DFT results

Task: estimate the r²SCAN-D4//ωB97X-D3(BJ) result for the PCl(NCO)⁺ + Cl + 2e⁻ channel in electron ionization of gaseous PCl2(NCO) (remark: not checked against measurements).
Answer: Eth (thermochemical, 0 K) 11.54 eV

Task: estimate the ωB97M-V//ωB97X-D3(BJ) result for the gas-phase dissociative ionization e⁻ + IMe → C4H5N2⁺ (SMILES C[N+]1=[C-][N]C=C1) + CH3 + 2 e⁻ (parent molecule: 1,3-dimethylimidazol-2-ylidene).
Answer: Eth (thermochemical, 0 K) 11.83 eV

Q: What does CCSD(T)//ωB97X-D3(BJ) give for the gas-phase EI fragmentation pathway V(SH)4 + e⁻ → [V(SH)3]⁺ + SH + 2e⁻ (remark: not checked against measurements; some of this molecule's thresholds have a large triples correction; spin-contaminated)?
A: The Eth (thermochemical, 0 K) is 10.86 eV.

Q: What does CCSD(T)//ωB97X-D3(BJ) give for electron-impact dissociative attachment of CFI2 gas forming CFI and I⁻ (remark: not checked against measurements)?
A: The Eth (thermochemical, 0 K) is -1.59 eV.